Calculated properties

According to DFT (r2SCAN), B$_2$NbNi in Pnma has a lattice parameter a of 5.997 Å, a b-axis lattice constant of 3.125 Å and a lattice constant c of 8.159 Å.
According to hybrid DFT (HSE06), MgAl2Se2Te2 in C2 has a mean interatomic distance between aluminum and its 4 nearest neighbouring atoms of 2.512 Å.
At the DFT (r2SCAN) level, Au$_6$Ga$_4$Sr in P$\bar{6}$m2 shows a lattice parameter a of 7.416 Å and a lattice constant c of 4.362 Å.
At the PET-OMAD-S (machine-learned potential) level, In$_5$P$_3$Sb$_2$(100) in C2 (thickness t = 4.8 Å) shows a γ$_{surf}$ of 0.73 J/m².